Calculated properties

At the HSE06 level, substitutional Hf on the Si site paired with substitutional C on the Si site in alpha-quartz SiO₂ (space group P3₂21) (charge +1, spin 1/2, about C1 symmetry, nucleus: O with 1 Si at 1.68 Å, with the most spin) shows a principal ¹⁷O hyperfine value (smallest in size) of 89.8 MHz, a principal ¹⁷O hyperfine value (middle in size) of 91.6 MHz, a principal ¹⁷O hyperfine value (largest in size) of -310 MHz and a core-polarization part of the isotropic ¹⁷O hyperfine coupling of 112 MHz. According to HSE06, N on O's site next to a vacancy of O in MgO (space group Fm-3m) (charge +2, spin 1/2, about C2 symmetry, nucleus: O with 6 Mg at 2.09 to 2.12 Å, 3.02 Å from the atom with the most spin, mean of 2 alike) has a principal ¹⁷O hyperfine value (smallest in size) of -0.32 MHz, a principal ¹⁷O hyperfine value (middle in size) of -0.33 MHz, a principal ¹⁷O hyperfine value (largest in size) of -10.3 MHz and a core-polarization part of the isotropic ¹⁷O hyperfine coupling of 2.53 MHz. According to HSE06, substitutional Rh on the Ti site in tetragonal SrTiO₃ (space group I4/mcm) (charge +1, spin 1, about C1 symmetry, nucleus: O with 1 Ti at 1.92 Å, 1 Rh at 1.99 Å and 2 Sr at 2.71 Å, 1.99 Å from the atom with the most spin) (remark: some of the distortion may be the host's own) has a principal ¹⁷O hyperfine value (smallest in size) of 1.89 MHz, a principal ¹⁷O hyperfine value (middle in size) of 2.88 MHz, a principal ¹⁷O hyperfine value (largest in size) of -5.08 MHz and a core-polarization part of the isotropic ¹⁷O hyperfine coupling of 1.04 MHz. According to HSE06, substitutional Sn on the Hf site paired with substitutional Al on the Hf site in m-HfO₂ (charge 0, spin 1/2, about C1 symmetry, nucleus: O with 3 Hf at 2.03 to 2.16 Å, 2.92 Å from the atom with the most spin) (remark: a lower, rearranged state exists) has a principal ¹⁷O hyperfine value (smallest in size) of -0.10 MHz, a principal ¹⁷O hyperfine value (middle in size) of 0.16 MHz, a principal ¹⁷O hyperfine value (largest in size) of -13.7 MHz and a core-polarization part of the isotropic ¹⁷O hyperfine coupling of 3.71 MHz.